Calculated properties

[HSE06+D3] Sr2SOCl2 (C2, monoclinic): mean distance from the Sr site to its first shell of neighbours = 2.461 Å